Computed values

Formula & Case & Theory & Remark & Result \\
\hline
elementary step HCOOH* → HCO* + OH* on Mo(321) at an Cl precoverage of 7.2 nm⁻² & periodic surface cell of 1.11 square nanometres & rev-vdW-DF2 & this method missed its lab check on clean surfaces' barriers; any barrier to entering the layer is left out & transition-state energy referenced to the vapour-phase reactant -0.61 eV \\
*CH$_3$CH(CH$_3$)OH → *CH$_3$CH(CH$_2$)OH + *H on C$_2$H$_5$*-precovered Ru(0001), 4.9 C$_2$H$_5$* nm⁻² & periodic surface cell of 1.02 square nanometres & optB88-vdW//rev-vdW-DF2 & the same calculation in rev-vdW-DF2 missed its lab check on clean surfaces' barriers; the layer has a lower arrangement that the search missed; the search may have missed a lower arrangement of the layer; any barrier to entering the layer is left out & transition-state energy referenced to the vapour-phase reactant 0.27 eV \\
reaction Co(Me-amd)2* → Co(Me-amd)* + Me-amd* on Co/Si-terminated CoSi(100) precovered with 14.1 Si per nm² & 1.56 nm² cell, Me-amd: N,N'-dimethylacetamidinate & rev-vdW-DF2 & this method missed its lab check on clean surfaces' barriers; the barrier may be far too high, as the path may not begin at the reactant's lowest pose; the surface itself rearranges; the saddle is mainly another motion than the bond's breaking; DFT didn't follow the whole path & transition-state energy referenced to the vapour-phase reactant -2.84 eV \\
the reaction SiH2I2* → SiHI2* + H* on Si-terminated NbSi2(10-12) precovered with 7.8 CH3 per nm² & 1.53 nm² cell & optB88-vdW//rev-vdW-DF2 & the same calculation in rev-vdW-DF2 missed its lab check on clean surfaces' barriers; the surface itself rearranges; the layer rearranges into a higher form than its reference, and a lower one may exist; may include a further rebuilding of the surface; any barrier to entering the layer is left out & transition-state energy referenced to the vapour-phase reactant 0.75 eV \\
reaction Ir(C2H4)2(Cp)* → Ir(C2H4)2* + (Cp)* on Si-terminated IrSi(011) (axes b < a < c) & - & RPBE//rev-vdW-DF2 & the barrier may be far too high, as the path may not begin at the reactant's lowest pose; DFT didn't follow the whole path & transition-state energy referenced to the vapour-phase reactant 0.75 eV \\
the reaction AlCl3* → AlCl2* + Cl* on Al/Co-terminated CoAl(110) precovered with 6.6 CO per nm² & 0.91 nm² cell & r2SCAN+rVV10//rev-vdW-DF2 & the same calculation in rev-vdW-DF2 missed its lab check on clean surfaces' barriers; the saddle has no imaginary mode on a rigid slab; the layer rearranges into a higher form than its reference, and a lower one may exist; the slab's lower magnetic state isn't used & transition-state energy referenced to the vapour-phase reactant -0.44 eV; change in transition-state energy from the clean surface, with both energies relative to the gas 1.43 eV \\
reaction Co(iPr-amd)2* → Co(CH3CH(CH3)NC(CH2)NCH(CH3)CH3)(iPr-amd)* + H* on Si-terminated CoSi2(111) precovered with 6.1 H per nm² & 1.49 nm² cell, iPr-amd: N,N'-diisopropylacetamidinate & optB88-vdW//rev-vdW-DF2 & the same calculation in rev-vdW-DF2 missed its lab check on clean surfaces' barriers; any barrier to entering the layer is left out & transition-state energy referenced to the vapour-phase reactant -1.37 eV \\
SiHCl$_3$* → SiHCl$_2$* + Cl* over Si-terminated TaSi$_2$(10$\bar{1}$2) in the presence of 7.9 CH$_3$ per nm² & periodic surface cell of 1.53 square nanometres & r2SCAN+rVV10//rev-vdW-DF2 & the same calculation in rev-vdW-DF2 missed its lab check on clean surfaces' barriers; the layer has a lower arrangement that the search missed; the barrier may be too high, as the path starts above the reactants' lowest state; the surface itself rearranges; the layer rearranges into a higher form than its reference, and a lower one may exist; the barrier may be too low, as DFT didn't follow the whole path & transition-state energy referenced to the vapour-phase reactant 1.69 eV \\
the reaction CH3CH2I* → C2H5* + I* on Ir(111) precovered with 1.9 hfac per nm² & 1.61 nm² cell, hfac: hexafluoroacetylacetonate & rev-vdW-DF2 & this method missed its lab check on clean surfaces' barriers; any barrier to entering the layer is left out; further bonds break past the saddle & transition-state energy referenced to the vapour-phase reactant -0.92 eV \\
SiCl$_4$* dissociation into SiCl$_3$* and Cl* on the Si-terminated (112) surface of tetragonal MoSi$_2$ with 5.6 preadsorbed I atoms per nm² & periodic surface cell of 1.24 square nanometres & optB88-vdW//rev-vdW-DF2 & the same calculation in rev-vdW-DF2 missed its lab check on clean surfaces' barriers; the barrier may be too high, as the path starts above the reactants' lowest state; the surface itself rearranges; the layer rearranges into a higher form than its reference, and a lower one may exist; the search may have missed a lower arrangement of the layer & transition-state energy referenced to the vapour-phase reactant 1.73 eV \\
reaction AlH2(EtCp)* → AlH(EtCp)* + H* on Al-terminated Ni2Al3(10-11) & - & r2SCAN+rVV10//rev-vdW-DF2 & the same calculation in rev-vdW-DF2 missed its lab check & transition-state energy referenced to the vapour-phase reactant -2.25 eV \\
reaction Rh(acac)3* → Rh(CH$_3$C(O)CHC(CH$_2$)O)(acac)2* + H* on Rh(211) predosed with 5.6 CO per nm² & 1.78 nm² cell, acac: acetylacetonate & optB88-vdW//rev-vdW-DF2 & the same calculation in rev-vdW-DF2 missed its lab check on clean surfaces' barriers; any barrier to entering the layer is left out & transition-state energy referenced to the vapour-phase reactant -2.02 eV \\
reaction Ni(CH2CHCH2)(Cp)* → Ni(CH2CHCH2)* + (Cp)* on Ni-terminated δ-Ni2Si(100) (axes b < a < c) precovered with 7.6 H per nm² & periodic surface cell of 1.05 square nanometres & r2SCAN+rVV10//rev-vdW-DF2 & the same calculation in rev-vdW-DF2 missed its lab check on clean surfaces' barriers; the layer rearranges into a higher form than its reference, and a lower one may exist & transition-state energy referenced to the vapour-phase reactant -2.13 eV \\
W(CH$_3$)$_6$* dissociation into W(CH$_2$)(CH$_3$)$_5$* and H* on the Si-terminated (112) surface of tetragonal WSi$_2$ with 4.8 preadsorbed I atoms per nm² & periodic surface cell of 1.24 square nanometres & RPBE//rev-vdW-DF2 & the surface itself rearranges; the layer rearranges into a higher form than its reference, and a lower one may exist; a lower path, on which other bonds change too, may exist; only an estimate, as no saddle converged & transition-state energy referenced to the vapour-phase reactant 4.12 eV \\
HI* → H* + I* on NiSi(111) (Ni/Si-terminated) with 6.0 I/nm² preadsorbed & periodic surface cell of 1.16 square nanometres & RPBE//rev-vdW-DF2 & - & transition-state energy referenced to the vapour-phase reactant 1.30 eV \\
decomposition of SiHCl$_3$* into SiHCl$_2$* and Cl* over Si-terminated C54 TiSi$_2$(111) with CH$_3$CH(CH$_3$)O preadsorbed at 4.4 × 10¹⁴ cm⁻² & periodic surface cell of 1.36 square nanometres & rev-vdW-DF2 & this method missed its lab check on clean surfaces' barriers; the layer has a lower arrangement that the search missed; the surface itself rearranges; counts from the reactant's rearranged layer; the search may have missed a lower arrangement of the layer; the barrier may be too low, as DFT didn't follow the whole path; a lower path may have been missed & transition-state energy referenced to the vapour-phase reactant 1.43 eV \\
reaction AlH3(N(CH3)3)* → AlH2(N(CH3)3)* + H* on Al/Ir-terminated IrAl(110) precovered with 3.9 Al per nm² & periodic surface cell of 1.02 square nanometres & optB88-vdW//rev-vdW-DF2 & the same calculation in rev-vdW-DF2 missed its lab check on clean surfaces' barriers; the barrier may be far too high, as the path may not begin at the reactant's lowest pose; the saddle has no imaginary mode on a rigid slab; an earlier saddle may be higher & transition-state energy referenced to the vapour-phase reactant -1.68 eV; change in transition-state energy from the clean surface, with both energies relative to the gas 1.63 eV \\
reaction AlH3(N(CH3)3)* → AlH2(N(CH3)3)* + H* on Al/Rh-terminated RhAl(110) precovered with 15.8 Rh per nm² & periodic surface cell of 1.01 square nanometres & optB88-vdW//rev-vdW-DF2 & the same calculation in rev-vdW-DF2 missed its lab check on clean surfaces' barriers & transition-state energy referenced to the vapour-phase reactant -3.51 eV \\
reaction Si2Cl6* → 2 SiCl3* on Si-terminated PtSi(011) (axes b < a < c) precovered with 5.7 Cl per nm² & periodic surface cell of 1.58 square nanometres & rev-vdW-DF2 & this method missed its lab check on clean surfaces' barriers; the layer rearranges into a higher form than its reference, and a lower one may exist; a lower path, on which other bonds change too, may exist & transition-state energy referenced to the vapour-phase reactant 3.36 eV \\
reaction TiCpCl3* → TiCl3* + (Cp)* on Al-terminated Al3Ti(110) precovered with 17.1 H per nm² & periodic surface cell of 1.4 square nanometres & rev-vdW-DF2 & this method missed its lab check on clean surfaces' barriers; the layer rearranges into a higher form than its reference, and a lower one may exist; the search may have missed a lower arrangement of the layer; the path may rise further; any barrier to entering the layer is left out; only an estimate, as no saddle converged & transition-state energy referenced to the vapour-phase reactant 0.21 eV \\
reaction Al(iPr-amd)(C2H5)2* → Al(iPr-amd)(C2H5)* + C2H5* on Al/Cu-terminated θ-CuAl2(101) & iPr-amd: N,N'-diisopropylacetamidinate & RPBE//rev-vdW-DF2 & - & transition-state energy referenced to the vapour-phase reactant 1.47 eV \\
the reaction Ni(CH2CHCH2)2* → Ni(CH2CHCH2)(CH2CHCH)* + H* on Si-terminated NiSi2(111) precovered with 15.6 Ni per nm² & 1.15 nm² cell & optB88-vdW//rev-vdW-DF2 & the same calculation in rev-vdW-DF2 missed its lab check on clean surfaces' barriers; the barrier may be too low, as DFT didn't follow the whole path & transition-state energy referenced to the vapour-phase reactant -1.76 eV \\
reaction Al(C2H5)3* → Al(C2H5)2* + C2H5* on Al/Sc-terminated Al3Sc(111) precovered with 2.5 (MeCp) per nm² & periodic surface cell of 2.03 square nanometres & rev-vdW-DF2 & this method missed its lab check on clean surfaces' barriers; the layer rearranges into a higher form than its reference, and a lower one may exist; may include a further rebuilding of the surface; any barrier to entering the layer is left out & transition-state energy referenced to the vapour-phase reactant 0.21 eV \\
decomposition of AlH(CH$_3$)$_2$* to Al(CH$_3$)$_2$* + H* over Al/Ni-terminated NiAl(110) in the presence of coadsorbed CH$_3$ (7.5 nm⁻²) & periodic surface cell of 0.94 square nanometres & rev-vdW-DF2 & this method missed its lab check on clean surfaces' barriers; the layer has a lower arrangement that the search missed; counts from the reactant's rearranged layer; the top may be too high, as its layer is in a higher form than the reactant's & transition-state energy referenced to the vapour-phase reactant -0.81 eV; change in transition-state energy from the clean surface, with both energies relative to the gas 0.91 eV \\